the reaction Ir(cyclo[CH2CHCHCHCHCH])(EtCp)* → Ir(EtCp)* + cyclo[CH2CHCHCHCHCH]* on Ir(211) was studied in harmonic transition-state theory on r²SCAN+rVV10//rev-vdW-DF2 (remark: the same calculation in rev-vdW-DF2 missed its lab check on barriers; close to its periodic image, so may depend on the cell's size; an earlier saddle may be higher), where its log10 k_fwd (s⁻¹) at 200 °C equals 11.7, its log10 k_fwd (s⁻¹) at 300 °C equals 11.9, its log10 k_fwd (s⁻¹) at 400 °C equals 12.0 and its common logarithm of the rate constant of the back reaction in s⁻¹ per site, at 300 °C and unit coverages equals 5.1.
Within harmonic transition-state theory on RPBE//rev-vdW-DF2, the reaction MoO2(acac)2* + O* → MoO2(CH3C(O)CHC(CH2)O)(acac)* + OH* on Mo(111) (acac: acetylacetonate) is found to have a log10(kf/s⁻¹) at 200 °C, per site at unit coverages of 6.9, a log10(kf/s⁻¹) at 300 °C, per site at unit coverages of 7.9, a log10(kf/s⁻¹) at 400 °C, per site at unit coverages of 8.6 and a common logarithm of the rate constant of the back reaction in s⁻¹ per site, at 300 °C and unit coverages of 4.5.
Within harmonic transition-state theory on optB88-vdW//rev-vdW-DF2, the reaction CH* → C* + H* on Ni-terminated δ-Ni2Si(100) (axes b < a < c) (remark: the same calculation in rev-vdW-DF2 missed its lab check on barriers) is found to have a log10 k_fwd (s⁻¹) at 200 °C of 1.4, a log10 k_fwd (s⁻¹) at 300 °C of 3.6, a log10 k_fwd (s⁻¹) at 400 °C of 5.1 and a common logarithm of the rate constant of the back reaction in s⁻¹ per site, at 300 °C and unit coverages of 9.2.
Within harmonic transition-state theory on optB88-vdW//rev-vdW-DF2, the surface reaction Rh(CH3C(O)CHC(CH2)O)_ads → Rh_ads + CH3C(O)CHC(CH2)O_ads on Rh(211) (remark: the same calculation in rev-vdW-DF2 missed its lab check on barriers; the barrier may be far too high, as the path may not begin at the reactant's lowest pose) is found to have a log10 k_fwd (s⁻¹) at 200 °C of 2.1, a log10 k_fwd (s⁻¹) at 300 °C of 4.0, a log10 k_fwd (s⁻¹) at 400 °C of 5.4 and a common logarithm of the rate constant of the back reaction in s⁻¹ per site, at 300 °C and unit coverages of 7.1.
*RuI2 → *RuI + *I over Ru(0001) was studied in harmonic transition-state theory on RPBE//rev-vdW-DF2, where its log10 k_fwd (s⁻¹) at 200 °C equals 11.5, its log10 k_fwd (s⁻¹) at 300 °C equals 11.6 and its log10 k_fwd (s⁻¹) at 400 °C equals 11.7.
SiH3N(CH3)2* → N(CH3)2* + SiH3* on Si-terminated IrSi(011) (lattice parameters b < a < c) was studied in harmonic transition-state theory on optB88-vdW//rev-vdW-DF2 (remark: the same calculation in rev-vdW-DF2 missed its lab check on barriers; a pose with a barely broken bond is lower; it probably has a faster way to split; only an estimate, as no saddle converged), where its log10 k_fwd (s⁻¹) at 200 °C equals 9.7, its log10 k_fwd (s⁻¹) at 300 °C equals 10.2 and its log10 k_fwd (s⁻¹) at 400 °C equals 10.6.
the reaction Ti(CH3CH(CH3)O)2(NH3)* → Ti(CH3CH(CH3)O)(NH3)* + CH3CH(CH3)O* on N/Ti-terminated TiN(100) was studied in harmonic transition-state theory on rev-vdW-DF2 (remark: this method missed its lab check on barriers), where its log10 k_fwd (s⁻¹) at 200 °C equals -3.3, its log10 k_fwd (s⁻¹) at 300 °C equals -0.6, its log10 k_fwd (s⁻¹) at 400 °C equals 1.3 and its common logarithm of the rate constant of the back reaction in s⁻¹ per site, at 300 °C and unit coverages equals 11.3.
the reaction Ti(CH3NCH2)(N(CH3)2)Cl2* → Ti(N(CH3)2)Cl2* + CH3NCH2* on Si-terminated C54-TiSi2(111) was studied in harmonic transition-state theory on r²SCAN+rVV10//rev-vdW-DF2 (remark: the same calculation in rev-vdW-DF2 missed its lab check on barriers; only an estimate, as no saddle converged), where its log10 k_fwd (s⁻¹) at 200 °C equals 4.3, its log10 k_fwd (s⁻¹) at 300 °C equals 6.0, its log10 k_fwd (s⁻¹) at 400 °C equals 7.1 and its common logarithm of the rate constant of the back reaction in s⁻¹ per site, at 300 °C and unit coverages equals 0.8.
CH2(ads) → CH(ads) + H(ads) on NiSi(010) (Ni/Si termination, b < a < c) was studied in harmonic transition-state theory on rev-vdW-DF2 (remark: this method missed its lab check on barriers), where its log10 k_fwd (s⁻¹) at 200 °C equals 5.4, its log10 k_fwd (s⁻¹) at 300 °C equals 6.8, its log10 k_fwd (s⁻¹) at 400 °C equals 7.7 and its common logarithm of the rate constant of the back reaction in s⁻¹ per site, at 300 °C and unit coverages equals 7.7.
Within harmonic transition-state theory on optB88-vdW//rev-vdW-DF2, the reaction Ir(Cp)* → Ir(cyclo[CCHCHCHCH])* + H* on Al/Ir-terminated IrAl(110) (remark: the same calculation in rev-vdW-DF2 missed its lab check on barriers) is found to have a log10 k_fwd (s⁻¹) at 200 °C of -0.4, a log10 k_fwd (s⁻¹) at 300 °C of 1.7, a log10 k_fwd (s⁻¹) at 400 °C of 3.2 and a common logarithm of the rate constant of the back reaction in s⁻¹ per site, at 300 °C and unit coverages of 4.4.
Within harmonic transition-state theory on r²SCAN+rVV10//rev-vdW-DF2, Al(CH3)3Br* + TaBr4* -> Al(CH3)2Br* + Ta(CH3)Br4* on Al-terminated Al3Ta (110) (remark: the same calculation in rev-vdW-DF2 missed its lab check on barriers; only an estimate, as no saddle converged; further bonds break past the saddle) is found to have a log10(kf/s⁻¹) at 200 °C, per site at unit coverages of -7.9, a log10(kf/s⁻¹) at 300 °C, per site at unit coverages of -4.4, a log10(kf/s⁻¹) at 400 °C, per site at unit coverages of -1.9 and a common logarithm of the rate constant of the back reaction in s⁻¹ per site, at 300 °C and unit coverages of -2.9.
Within harmonic transition-state theory on optB88-vdW//rev-vdW-DF2, the reaction CH3C(CH3)N* → CH3C(CH2)N* + H* on Co/Si-terminated CoSi(100) (remark: the same calculation in rev-vdW-DF2 missed its lab check on barriers) is found to have a log10 k_fwd (s⁻¹) at 200 °C of 2.7, a log10 k_fwd (s⁻¹) at 300 °C of 4.3, a log10 k_fwd (s⁻¹) at 400 °C of 5.4 and a common logarithm of the rate constant of the back reaction in s⁻¹ per site, at 300 °C and unit coverages of 9.6.
Within harmonic transition-state theory on rev-vdW-DF2, the surface reaction CH3C(C)CH_ads → CH3CC_ads + CH_ads on RuAl(100), Al termination (remark: this method missed its lab check on barriers) is found to have a log10 k_fwd (s⁻¹) at 200 °C of -3.4, a log10 k_fwd (s⁻¹) at 300 °C of -0.4, a log10 k_fwd (s⁻¹) at 400 °C of 1.7 and a common logarithm of the rate constant of the back reaction in s⁻¹ per site, at 300 °C and unit coverages of 6.4.
Within harmonic transition-state theory on optB88-vdW//rev-vdW-DF2, the reaction Si(CH3)2(N(C(CH3)(NCH3))(CH3))* → Si(CH3)(N(C(CH3)(NCH3))(CH3))* + CH3* on Cu(111) (remark: the same calculation in rev-vdW-DF2 missed its lab check on barriers) is found to have a log10 k_fwd (s⁻¹) at 200 °C of -1.7, a log10 k_fwd (s⁻¹) at 300 °C of 0.8, a log10 k_fwd (s⁻¹) at 400 °C of 2.6 and a common logarithm of the rate constant of the back reaction in s⁻¹ per site, at 300 °C and unit coverages of 8.8.
the reaction CH3F* → CH3* + F* on Si-terminated Mo3Si(110) was studied in harmonic transition-state theory on optB88-vdW//rev-vdW-DF2 (remark: the same calculation in rev-vdW-DF2 missed its lab check on barriers; a structure isn't fully relaxed), where its log10 k_fwd (s⁻¹) at 200 °C equals 5.2, its log10 k_fwd (s⁻¹) at 300 °C equals 6.6, its log10 k_fwd (s⁻¹) at 400 °C equals 7.6, its common logarithm of the rate constant of the back reaction in s⁻¹ per site, at 300 °C and unit coverages equals -10.1 and its log10 of the reaction probability per gas-surface collision at 300 °C equals -5.5.
the reaction Mo((CH3)3CNH)(NH2)* → Mo((CH3)3CNH2)(NH)* on Mo/N-terminated β-Mo2N(001) was studied in harmonic transition-state theory on RPBE//rev-vdW-DF2 (remark: the program warned about an electronic state), where its log10 k_fwd (s⁻¹) at 200 °C equals -3.3, its log10 k_fwd (s⁻¹) at 300 °C equals -0.3 and its log10 k_fwd (s⁻¹) at 400 °C equals 1.8.
the bond-breaking step that turns adsorbed CH3OH into adsorbed CH3O plus hydrogen adatom on Co/Si-terminated CoSi2(110) was studied in harmonic transition-state theory on r²SCAN+rVV10//rev-vdW-DF2 (remark: the same calculation in rev-vdW-DF2 missed its lab check on barriers), where its log10 k_fwd (s⁻¹) at 200 °C equals 9.2, its log10 k_fwd (s⁻¹) at 300 °C equals 9.8, its log10 k_fwd (s⁻¹) at 400 °C equals 10.2, its common logarithm of the rate constant of the back reaction in s⁻¹ per site, at 300 °C and unit coverages equals -0.3 and its log10 of the reaction probability per gas-surface collision at 300 °C equals -0.3.
Within harmonic transition-state theory on r²SCAN+rVV10//rev-vdW-DF2, splitting of chemisorbed Al(CH3)Cl2 into adsorbed Al(CH3)Cl and a chlorine adatom on Al-terminated θ-CuAl2(001) (remark: the same calculation in rev-vdW-DF2 missed its lab check on barriers) is found to have a log10 k_fwd (s⁻¹) at 200 °C of 9.4, a log10 k_fwd (s⁻¹) at 300 °C of 10.1, a log10 k_fwd (s⁻¹) at 400 °C of 10.5, a common logarithm of the rate constant of the back reaction in s⁻¹ per site, at 300 °C and unit coverages of 10.5 and a log10 of the reaction probability per gas-surface collision at 300 °C of 0.0.
H loss from CH3CH2CH2* to give CH3CHCH2* and H* on the Si-terminated (10-11) facet of hexagonal-phase MoSi2 was studied in harmonic transition-state theory on optB88-vdW//rev-vdW-DF2 (remark: the same calculation in rev-vdW-DF2 missed its lab check on barriers; the surface itself rearranges; the barrier may be too low, as DFT didn't follow the whole path), where its log10 k_fwd (s⁻¹) at 200 °C equals -0.2, its log10 k_fwd (s⁻¹) at 300 °C equals 1.9, its log10 k_fwd (s⁻¹) at 400 °C equals 3.5 and its common logarithm of the rate constant of the back reaction in s⁻¹ per site, at 300 °C and unit coverages equals 0.5.